HSE predicts that Co on Hf's site in monoclinic HfO2 (P21/c) (remark: this method missed its lab check) has a highest stable charge of 1 e and a lowest stable charge of -2 e.

DD-RSH-CAM gives interstitial chromium in tetragonal PbTiO3 (P4mm, tetragonal) (remark: a lower state may be missing; a further charge may be stable; this method missed its lab check) a highest stable charge of 6 e and a lowest stable charge of 0.00 e.